Simulation summary

1. SiSSe [P3m1, trigonal], on the lattice of GeSSe: PBE+D3(BJ) elastic constant C13 5.06 GPa, elastic constant C33 24.98 GPa, elastic constant C44 13.22 GPa, Poisson's ratio (Hill average) 0.168
2. In$_3$GaSe$_3$S [P3m1, trigonal]: PBE+D3(BJ) elastic constant C13 12.44 GPa, elastic constant C33 36.27 GPa, elastic constant C44 11.04 GPa, Poisson's ratio (Hill average) 0.255